Computed values

Crystal	Symmetry	Theory	Result
InSbSe	Pnma	r2SCAN+rVV10	mass per unit volume 5.92 g/cc; energy relative to competing phases -20 meV/atom; cohesive energy 3.17 eV atom⁻¹
SrErAl3SiO3N4	P63mc	r2SCANh	mass per unit volume 4.92 g/cc; energy relative to competing phases 47 meV/atom